DFT results

Cs4TlCl5 [I4], (110) surface plane, 22.7 Å film by r2SCAN meta-GGA => ionisation energy 5.2 eV
Y3AlN [Pm-3m], Ge substituting for Al, 1 in 7 by r2SCAN meta-GGA => mean density of states in a window of roughly ±0.4 eV centred on E_F 0.399 states/eV per atom
Ti2TaP [Cmcm] by HSE06 hybrid DFT => formation enthalpy -0.9 eV atom⁻¹
MnCu3Al4 [P4/mmm], Mn_Cu^{×} center (next to 8 Al and 6 Cu), 32-atom cell, from the pure elements by r2SCAN+rVV10 (remark: doubtful: it includes the strain energy of another functional's geometry) => defect formation enthalpy ΔH_f -0.5 eV
Hf2Al [I4/mcm], (100) surface plane, 13.5 Å film by HSE06 hybrid DFT => workfunction 3.2 eV
NbCu2 [P6/mmm], Hf_Nb center, 1 in 12 by DFT (PBEsol) (remark: doubtful) => mean density of states in a window of roughly ±0.4 eV centred on E_F 0.304 states/eV per atom
ZrRh5P [P4/mmm] by DFT (PBEsol) => mean density of states in a window of roughly ±0.4 eV centred on E_F 0.721 states/eV per atom
Ga3Al3N5As [P3m1], neutral Al vacancy (site 3 of 3), 48-atom cell by r2SCAN meta-GGA => mean density of states in a window of roughly ±0.4 eV centred on E_F 0.070 states/eV per atom
protactinium(IV) chloride [I4_1/amd], (001) surface plane, 7.5 Å film by HSE06 hybrid DFT => ionisation energy 6.2 eV
Ga5AlP6 [Pmm2], Al_P^{×} center (site 2 of 4), 24-atom cell, from the pure elements by SCAN+rVV10 (remark: doubtful: it includes the strain energy of another functional's geometry) => defect formation enthalpy ΔH_f 3.1 eV
AtCl3 [Cmc2_1] by PET-MAD-S 1.6+D3(BJ) (machine-learned potential) => bulk modulus 12 GPa
Sc4FeAl3 [P4/mmm] by SevenNet-0 (machine-learned potential) => softest optical mode frequency at q = 0 (negative if unstable) 55.73 cm^-1
Pd8AuZn2 [C2/m] by r2SCAN meta-GGA => unit-cell edge length a 13.82 Å, lattice parameter b 3.956 Å, c-axis lattice parameter 6.290 Å, mass per unit volume 11.99 g/cm3, average nearest-neighbor distance 2.644 Å, conventional-cell β 108.3 degrees
CuInSn [P4/nmm], (100) surface, 11.2 Å film by HSE06 hybrid DFT => workfunction 4.3 eV
AlSnO3 [P-31m], Cd_Al center, 1 in 6 by WC (remark: doubtful: it includes the strain energy of another functional's geometry) => ΔE_sub 7.7 eV
NbW3S3Se5 [Pm], V_S^{×} center (site 2 of 3), 24-atom cell, from the pure elements by optB88-vdW (remark: doubtful: it includes the strain energy of another functional's geometry) => defect formation enthalpy ΔH_f 3.7 eV